First-principles data

## LiSb3O4Br2 in Amm2, keeping the LiSb3O4Cl2 lattice
DFT-LDA results
calculated band gap: 1.4 eV

## In6As5Sb in P-4m2
B3PW91 results
calculated band gap: 0.3 eV